Calculated properties

| Formula | Symmetry | Case | Method | Remark | Result |
|---|---|---|---|---|---|
| cadmium gallate | P-42m | under biaxial strain of -1.2% in the (001) plane | SevenNet-0 (machine-learned potential) | - | energy relative to the unstrained cell 1.726 meV/atom; mean in-plane stress, positive in tension -1.603 GPa |
| CaSc2Pd3 | P4/mmm | - | SevenNet-l3i5 (machine-learned potential) | - | energy of formation -0.9 eV per atom |
| Ti2GaP | Cmcm | at the lattice parameters of Zr2GaP | DFT-PBEsol | without LO-TO splitting | top optical phonon 340 cm⁻¹ |
| AgSi | Immm | - | DFT-HSE06 | without LO-TO splitting | top optical phonon 403 cm⁻¹ |
| YPd | Cmcm | - | DFT-HSE06 | - | density of states within about 0.2 eV of the Fermi level 0.546 states/eV per atom; mean Fermi velocity 5.572 10⁵ m/s |
| NbRh2Zn | Immm | - | DFT (LDA) | - | density of states within about 0.4 eV of the Fermi level 0.786 states/eV per atom |
| Al7P2As3Sb2 | R3m | under biaxial strain of -3% in the (10-10) plane | PET-MAD-S 1.6 (machine-learned potential) | - | volume 23 Å³ per atom |
| BaIrPdO6 | P312 | -2.4% biaxial strain in the (0001) plane | MACE-MPA-0 (machine-learned potential) | - | lowest optical phonon at the zone centre (negative if imaginary) 82.94 cm⁻¹ |